α-cristobalite SiO2 (101) with silanol number α_OH = 4.9 nm⁻² (single silanols), Cl atom (in Cl3H2MoN; bonded to Mo; accepting 2 H bonds from O) of the adsorbed product of the step O-MoCl4* + NH3 → O-MoCl3(NH2)* + HCl (earlier: MoCl5 binds at O-H and loses Cl as HCl), adsorbed at an areal density of 0.61/nm² by r2SCAN+rVV10 (remark: the product may have lower forms) → d(Cl–Mo) 2.41 Å, shortest accepted hydrogen-bond distance r(H···A) with O as donor 2.37 Å, height above the topmost non-hydrogen atom of the adsorbate-free surface 2.1 Å
pristine GaN (10-10) facet, Cl atom (in Cl2MoO2; bonded to Mo, and to Ga of the surface) of reacted MoO2Cl2 (split into ClMoO2 (on Ga and N) and Cl (on Ga)), adsorbed at an areal density of 1.01/nm² by r2SCAN+rVV10 (remark: other products may be lower) → d(Cl–Mo) 2.89 Å, bond length between adsorbate Cl and surface Ga 2.21 Å, height above the topmost non-hydrogen atom of the adsorbate-free surface 2.2 Å
hydroxylated α-Al2O3(0001) (15.3 bridging OH/nm²), Cl atom (in Cl3MoO; bonded to Mo; accepting an H bond from O; one of 3 alike) of the adsorbed product of the step O-H* + MoOCl4 → O-MoOCl3* + HCl, adsorbed at an areal density of 0.73/nm² by r2SCAN+rVV10 (remark: the product may have lower forms) → d(Cl–Mo) 2.44 Å, acceptor···H separation in the H bond accepted from O–H 2.23 Å, height above the topmost non-hydrogen atom of the adsorbate-free surface 2.5 Å